Simulation summary

reaction Ir(EtCp)(chd)* → Ir(cyclo[CH2CHCHCHCHCH])(EtCp)* + H* on Ir(111) precovered with 5.6 NH per nm², 1.61 nm² cell, chd: 1,3-cyclohexadiene | r2SCAN+rVV10//rev-vdW-DF2 (remark: the same calculation in rev-vdW-DF2 missed its lab check on clean surfaces' barriers; counts from the reactant's rearranged layer; the search may have missed a lower arrangement of the layer; any barrier to entering the layer is left out) | energy of the activated complex relative to the reactant in the gas phase 0.04 eV
substrate-free ZrO2 film 6 cation layers thick, cut parallel to the (001) plane of the monoclinic P21/c crystal, 2x1 cell, bare film, Hf-doped at 1 Zr sites, cell area 54 Å², dopants at the surface cation sites | PBEsol on r2SCAN+rVV10 geometries (remark: not checked against measurements) | solution energy (taking up monoclinic HfO2 and giving off monoclinic ZrO2) 0.085 eV per Hf | ΔE_vac(doped) − ΔE_vac(undoped) with ΔE_vac taken as dopant-side face minus far face 0.04 eV
a-Ga-Zn-O (cation ratio Ga:Zn = 2:1), O atom (bonded to 2 Ga and 1 Zn; 2.93 Å from the defect) at an O vacancy (charge 0; the missing O was bonded to 3 Ga; nearest metals Ga at 1.4 Å, Ga at 1.9 Å, Ga at 2.7 Å, Zn at 3.2 Å and Ga at 3.5 Å) | LAK on r2SCAN geometries (remark: such values missed their lab check; a learned potential made the glass) | C_Q (e²qQ/h) of ¹⁷O 4.37 MHz
hexagonal molybdenum monocarbide (MoC) (space group P-6m2, no. 187), Ge_{Mo} defect | r²SCAN (remark: not checked against measurements) | solution energy of Ge relative to bulk Ge and bulk Mo 5.27 eV
Re (space group P63/mmc), free-standing 3.11 nm thick (10-10) film, 26 atomic layers, both faces Re-terminated and cut 0.80 Å above the next layer, 300 K, current along [1-210] | RPBE on rescaled r2SCAN geometries (remark: not checked against measurements) | ballistic conductance per unit width for a Fermi level shift of -0.2 eV 42.8 G₀/nm | ballistic conductance per unit width for a Fermi level shift of -0.1 eV 39.7 G₀/nm | ballistic conductance per unit width for a Fermi level shift of +0.1 eV 40.2 G₀/nm | ballistic conductance per unit width for a Fermi level shift of +0.2 eV 40.0 G₀/nm
amorphous 1:4:1 indium-gallium-zinc oxide, O atom (bonded to 3 Ga; 3.02 Å from the defect) at an O vacancy holding two H (charge 0; as two H on metals; the missing O was bonded to 1 In, 1 Ga and 1 Zn; nearest metals Ga at 1.7 Å, Zn at 2.1 Å, In at 2.3 Å, Ga at 3.3 Å and Ga at 3.7 Å) | r²SCAN (remark: not checked against measurements; a learned potential made the glass; with the core hole its sign may differ) | initial-state contribution to the O 1s binding energy shift from the average over O atoms in the defect-free film -0.12 eV | initial-state contribution to the O 1s binding energy shift, referenced to the same atom with no defect present 0.04 eV
V_Mo near the a-HfO2/1L-MoS2 interface, 3.0 Å into monolayer MoS2 from interface 1, site bonded to 6 S | HISS (remark: one site in one model; the carrier is trapped on other atoms nearby; not converged with the cell's size; the same calculation in HSE06 missed its lab check) | U_eff (q = -2) 0.64 eV
F/Mo(110) at a coverage of 4.8 atoms/nm², recoil ejection of MoF from the surface, outward normal recoil on the MoF moiety as a whole, bridging ligands shared with neighbours included, surface coordination 10 Mo-Mo/1 Mo-F/2 F-Mo, Mo 1.37 Å down from the highest atom, 0.84 nm² surface cell, 0 K | r²SCAN | avg. Bader charge (bonded F neighbors, pre-kick) -0.72 e | avg. Bader charge (bonded Mo neighbors, pre-kick) 0.13 e
hydroxylated bixbyite Y2O3(111), with 3.1 bridging OH per nm², O atom (in C2F3O2; bonded to C, and to 2 Y of the surface) of the adsorbed product of the step OH* + CF3COOH → O2CCF3* + H2O, coverage 0.52 per nm² | r2SCAN+rVV10 (remark: the product may have lower forms) | O–C bond length 1.26 Å | closest O–Y contact distance to the surface 2.62 Å | largest O(adsorbate)–Y(surface) bond distance 2.63 Å | height relative to the topmost heavy atom of the surface before adsorption 0.3 Å
clean Al(111) surface, surface Al atom (bonded to 6 Al, and to Cl and W of the adsorbate; 0.4 Å above the adsorbate-free surface's top heavy atom; one of 2 alike) beside intact adsorbed WCl5, θ = 0.91 nm⁻² | RPBE ΔSCF on r2SCAN+rVV10 geometries (remark: its lab check passed, but had no case like this; may be in another magnetic state) | EB(Al 2p3/2) (EF = 0, calibrated to one experimental line) 72.77 eV | Al 2p3/2 binding energy shift relative to the substrate peak 0.13 eV
Ru(0001), with a quarter layer of O in hcp hollows (2×2), C atom (in C8H20N2Si; bonded to 3 H and C; C-C 1.52 Å) of reacted SiH2(NHtBu)2 (split into C8H20N2Si (on O and Ru) and 2 × H (on Ru)), coverage 0.57 per nm² | r2SCAN ΔSCF on r2SCAN+rVV10 geometries (remark: not checked against measurements; other products may be lower) | core-level C 1s binding-energy shift (relative to C bonded to 3 H and C in gaseous SiH2(NHtBu)2, after adding the adsorbate-free surface's work function) -0.63 eV | initial-state part of the C 1s shift (relative to C bonded to 3 H and C in gaseous SiH2(NHtBu)2, after adding the adsorbate-free surface's work function) 1.99 eV | final-state (screening) part of the C 1s shift (relative to C bonded to 3 H and C in gaseous SiH2(NHtBu)2, after adding the adsorbate-free surface's work function) -2.62 eV
polar orthorhombic hafnium oxide (space group Pca21, no. 29), (Al_{Hf} + F_{O}) complex, charge -1, spin 1/2, on the O site with 3 Hf at a mean 2.10 Å, about C1 symmetry, nucleus: Hf with 7 O at 2.05 to 2.28 Å, 3.24 Å from the atom with the most spin | DD-PBE0 on HSE06 geometries (remark: hardly checked against measurements for such a metal; this charge is never the stable one; the electron may be partly the host's own; the orbital term is left out, and may be large; the isotropic part lacks core polarization) | ¹⁷⁷Hf Fermi contact hyperfine interaction 0.25 MHz | axial part (A∥ − A_iso)/2 of the ¹⁷⁷Hf hyperfine tensor 8.11 MHz